{"formula": "amorphous-phase In2O3", "case": "O atom (bonded to 5 In; 2.93 Å from the defect) at an O vacancy with one H 2.1 Å away (charge -1; as H on metal; the missing O was bonded to 3 In; the metals nearest to the vacant site are In at 1.6 Å, In at 1.8 Å, In at 2.1 Å, In at 3.6 Å and In at 3.8 Å)", "xc": "r2SCAN meta-GGA", "remark": "not checked against measurements; a learned potential made the glass; it may ionize in a larger cell; metals trap two of the electrons, and in HSE06 such forms are almost never as stable as charge +1; without the cell's charged background, about 0.2 eV higher per unit of positive charge; with the core hole its sign may differ", "initial-state O 1s binding-energy shift (relative to its element's mean in the defect-free film) [eV]": 0.23, "initial-state O 1s binding-energy shift (relative to the same atom without the defect) [eV]": -0.04}
{"formula": "amorphous In-Ga-Zn oxide (In:Ga:Zn = 1:4:1)", "case": "O atom (bonded to 1 In and 2 Ga; to 2 In and 2 Ga without the defect; 3.10 Å from the defect) at an O vacancy (charge 0; the missing O was bonded to 3 Ga; nearest metals Ga at 1.2 Å, Ga at 1.7 Å, Ga at 3.0 Å, Zn at 3.1 Å and Ga at 3.5 Å)", "xc": "r2SCAN meta-GGA", "remark": "not checked against measurements; a learned potential made the glass; with the core hole its sign may differ", "initial-state O 1s binding-energy shift (relative to its element's mean in the defect-free film) [eV]": 0.20, "initial-state O 1s binding-energy shift (relative to the same atom without the defect) [eV]": -0.07}
{"formula": "amorphous GaZnO_x (Ga/Zn = 1/5)", "case": "O atom (bonded to 4 Zn; 3.34 Å from the defect) at an O vacancy holding one H (charge -1; as H on metal; the missing O was bonded to 1 Ga and 3 Zn; nearest metals Ga at 1.6 Å, Zn at 1.7 Å, Zn at 2.1 Å, Zn at 2.2 Å and Zn at 3.0 Å)", "xc": "r2SCAN meta-GGA", "remark": "not checked against measurements; a learned potential made the glass; it may ionize in a larger cell; metals trap two of the electrons, and in HSE06 such forms are almost never as stable as charge +1; without the cell's charged background, about 0.2 eV higher per unit of positive charge; with the core hole its sign may differ", "initial-state O 1s binding-energy shift (relative to its element's mean in the defect-free film) [eV]": -0.65, "initial-state O 1s binding-energy shift (relative to the same atom without the defect) [eV]": -0.13}
{"formula": "amorphous InZnO_x (In/Zn = 1/3)", "case": "O atom (bonded to 1 In and 3 Zn; 3.55 Å from the defect) at an O vacancy (charge +2; the missing O was bonded to 1 In and 3 Zn; nearest metals Zn at 2.1 Å, Zn at 2.1 Å, In at 2.5 Å, Zn at 2.8 Å and In at 3.3 Å)", "xc": "r2SCAN meta-GGA", "remark": "not checked against measurements; a learned potential made the glass; without the cell's charged background, about 0.2 eV higher per unit of positive charge; with the core hole its sign may differ", "initial-state O 1s binding-energy shift (relative to its element's mean in the defect-free film) [eV]": 0.67, "initial-state O 1s binding-energy shift (relative to the same atom without the defect) [eV]": 0.17}
{"formula": "amorphous InGaO_x (In/Ga = 3/1)", "case": "O atom (bonded to 3 In; 3.61 Å from the defect) at an O vacancy (charge 0; the missing O was bonded to 3 In and 1 Ga; nearest metals In at 1.8 Å, In at 2.0 Å, Ga at 2.1 Å, In at 2.7 Å and Ga at 3.7 Å)", "xc": "r2SCAN meta-GGA", "remark": "not checked against measurements; a learned potential made the glass; it may ionize in a larger cell; with the core hole its sign may differ", "initial-state O 1s binding-energy shift (relative to its element's mean in the defect-free film) [eV]": -0.64, "initial-state O 1s binding-energy shift (relative to the same atom without the defect) [eV]": -0.10}
{"formula": "amorphous Ga2O3", "case": "O atom (neighbours Ga at 1.89 Å (which has 5 O), Ga at 1.90 Å (4 O), Ga at 1.99 Å (5 O), Ga at 2.10 Å (4 O); 3.97 Å from the defect) at an O vacancy holding one H (charge -1; as H on metal; the missing O was bonded to 3 Ga; nearest metals Ga at 1.6 Å, Ga at 1.9 Å, Ga at 2.1 Å, Ga at 3.2 Å and Ga at 3.4 Å)", "xc": "r2SCAN meta-GGA", "remark": "not checked against measurements; a learned potential made the glass; metals trap two of the electrons; without the cell's charged background, about 0.2 eV higher per unit of positive charge; with the core hole its sign may differ", "initial-state O 1s binding-energy shift (relative to its element's mean in the defect-free film) [eV]": 0.75, "initial-state O 1s binding-energy shift (relative to the same atom without the defect) [eV]": -0.43}
{"formula": "a-InGaZnO (In:Ga:Zn = 3:1:2)", "case": "O atom (bonded to 1 In, 1 Ga and 1 Zn; to 2 In, 1 Ga and 1 Zn without the defect; 3.01 Å from the defect) at an O vacancy (charge +2; the missing O was bonded to 3 In; nearest metals In at 2.5 Å, In at 2.6 Å, In at 3.0 Å, Zn at 3.2 Å and Zn at 3.4 Å)", "xc": "r2SCAN meta-GGA", "remark": "not checked against measurements; a learned potential made the glass; without the cell's charged background, about 0.2 eV higher per unit of positive charge; with the core hole its sign may differ", "initial-state O 1s binding-energy shift (relative to its element's mean in the defect-free film) [eV]": -0.48, "initial-state O 1s binding-energy shift (relative to the same atom without the defect) [eV]": -0.29}
{"formula": "amorphous InGaO_x (In/Ga = 2/1)", "case": "O atom (bonded to 2 In and 1 Ga; 3.20 Å from the defect) at interstitial H (charge +1; as a hydroxyl; nearest metals In at 2.5 Å, In at 2.7 Å, In at 2.7 Å, In at 2.8 Å and In at 2.9 Å)", "xc": "r2SCAN meta-GGA", "remark": "not checked against measurements; a learned potential made the glass; without the cell's charged background, about 0.2 eV higher per unit of positive charge; with the core hole its sign may differ", "initial-state O 1s binding-energy shift (relative to its element's mean in the defect-free film) [eV]": 0.06, "initial-state O 1s binding-energy shift (relative to the same atom without the defect) [eV]": 0.06}
{"formula": "amorphous InZnO_x (In/Zn = 2/1)", "case": "O atom (bonded to 3 In and 1 Zn; 3.99 Å from the defect) at interstitial H (charge -1; as a hydroxyl; nearest metals Zn at 2.4 Å, In at 2.8 Å, In at 2.9 Å, In at 3.0 Å and In at 3.1 Å)", "xc": "r2SCAN meta-GGA", "remark": "not checked against measurements; a learned potential made the glass; metals trap two of the electrons, and in HSE06 such forms are almost never as stable as charge +1; without the cell's charged background, about 0.2 eV higher per unit of positive charge; with the core hole its sign may differ", "initial-state O 1s binding-energy shift (relative to its element's mean in the defect-free film) [eV]": 0.48, "initial-state O 1s binding-energy shift (relative to the same atom without the defect) [eV]": -0.28}
{"formula": "a-InGaZnO (In:Ga:Zn = 3:1:1)", "case": "O atom (bonded to 3 In and 1 Ga; 3.43 Å from the defect) at an O vacancy (charge +2; the missing O was bonded to 2 In and 1 Ga; nearest metals Ga at 1.7 Å, In at 2.1 Å, In at 2.3 Å, In at 3.2 Å and Ga at 3.3 Å)", "xc": "r2SCAN meta-GGA", "remark": "not checked against measurements; a learned potential made the glass; without the cell's charged background, about 0.2 eV higher per unit of positive charge; with the core hole its sign may differ", "initial-state O 1s binding-energy shift (relative to its element's mean in the defect-free film) [eV]": 0.35, "initial-state O 1s binding-energy shift (relative to the same atom without the defect) [eV]": -0.01}
{"formula": "a-InGaZnO (In:Ga:Zn = 1:2:1)", "case": "O atom (bonded to 1 In, 2 Ga and 1 Zn; 3.87 Å from the defect) at an O vacancy with one H 2.4 Å away (charge -1; as H on metal; the missing O was bonded to 3 Ga; the metals nearest to the vacant site are Ga at 1.4 Å, Zn at 2.0 Å, Ga at 2.3 Å, Zn at 3.0 Å and Ga at 3.2 Å)", "xc": "r2SCAN meta-GGA", "remark": "not checked against measurements; a learned potential made the glass; metals trap two of the electrons, and in HSE06 such forms are almost never as stable as charge +1; without the cell's charged background, about 0.2 eV higher per unit of positive charge; with the core hole its sign may differ", "initial-state O 1s binding-energy shift (relative to its element's mean in the defect-free film) [eV]": -0.19, "initial-state O 1s binding-energy shift (relative to the same atom without the defect) [eV]": 0.04}
{"formula": "a-InGaZnO (In:Ga:Zn = 3:2:1)", "case": "O atom (bonded to 1 In and 2 Ga; 2.93 Å from the defect) at an O vacancy (charge 0; the missing O was bonded to 1 In and 2 Ga; nearest metals Ga at 1.5 Å, Ga at 1.7 Å, In at 2.7 Å, Ga at 3.3 Å and Zn at 3.6 Å)", "xc": "r2SCAN meta-GGA", "remark": "not checked against measurements; a learned potential made the glass; with the core hole its sign may differ", "initial-state O 1s binding-energy shift (relative to its element's mean in the defect-free film) [eV]": 0.04, "initial-state O 1s binding-energy shift (relative to the same atom without the defect) [eV]": -0.22}
{"formula": "amorphous In-Ga-Zn oxide (In:Ga:Zn = 2:3:1)", "case": "O atom (bonded to 3 In and 1 Zn; 2.65 Å from the defect) at an O vacancy holding one H (charge -1; as H on metal; the missing O was bonded to 3 In and 1 Ga; nearest metals Ga at 2.0 Å, In at 2.3 Å, In at 2.3 Å, In at 2.4 Å and Ga at 2.8 Å)", "xc": "r2SCAN meta-GGA", "remark": "not checked against measurements; a learned potential made the glass; it may ionize in a larger cell; metals trap two of the electrons, and in HSE06 such forms are almost never as stable as charge +1; includes a lasting rearrangement of the glass; without the cell's charged background, about 0.2 eV higher per unit of positive charge; with the core hole its sign may differ", "initial-state O 1s binding-energy shift (relative to its element's mean in the defect-free film) [eV]": 0.28, "initial-state O 1s binding-energy shift (relative to the same atom without the defect) [eV]": 0.07}
{"formula": "amorphous InGaZnO4 (cooled at 3 K/ps)", "case": "O atom (bonded to 1 In, 1 Ga and 2 Zn; 2.79 Å from the defect) at an O vacancy holding one H (charge -1; as H on metal; the missing O was bonded to 1 In, 1 Ga and 1 Zn; nearest metals Zn at 1.7 Å, In at 2.0 Å, Ga at 2.6 Å, Ga at 3.4 Å and Ga at 3.6 Å)", "xc": "r2SCAN meta-GGA", "remark": "not checked against measurements; a learned potential made the glass; metals trap two of the electrons, and in HSE06 such forms are almost never as stable as charge +1; without the cell's charged background, about 0.2 eV higher per unit of positive charge; with the core hole its sign may differ", "initial-state O 1s binding-energy shift (relative to its element's mean in the defect-free film) [eV]": 0.42, "initial-state O 1s binding-energy shift (relative to the same atom without the defect) [eV]": -0.04}
{"formula": "amorphous InGaO_x (In/Ga = 1/5)", "case": "O atom (bonded to 3 Ga; 2.94 Å from the defect) at an O vacancy holding one H (charge +1; as H on metal; the missing O was bonded to 4 Ga; nearest metals Ga at 1.9 Å, Ga at 2.2 Å, Ga at 2.3 Å, Ga at 2.5 Å and Ga at 3.3 Å)", "xc": "r2SCAN meta-GGA", "remark": "not checked against measurements; a learned potential made the glass; without the cell's charged background, about 0.2 eV higher per unit of positive charge; with the core hole its sign may differ", "initial-state O 1s binding-energy shift (relative to its element's mean in the defect-free film) [eV]": 0.14, "initial-state O 1s binding-energy shift (relative to the same atom without the defect) [eV]": 0.27}
{"formula": "amorphous In-Ga oxide (In:Ga = 1:2)", "case": "O atom (bonded to 1 In and 2 Ga; 2.98 Å from the defect) at an O vacancy (charge 0; the missing O was bonded to 2 In and 1 Ga; nearest metals In at 1.6 Å, Ga at 1.8 Å, In at 2.7 Å, Ga at 3.0 Å and Ga at 3.3 Å)", "xc": "r2SCAN meta-GGA", "remark": "not checked against measurements; a learned potential made the glass; with the core hole its sign may differ", "initial-state O 1s binding-energy shift (relative to its element's mean in the defect-free film) [eV]": -0.12, "initial-state O 1s binding-energy shift (relative to the same atom without the defect) [eV]": 0.03}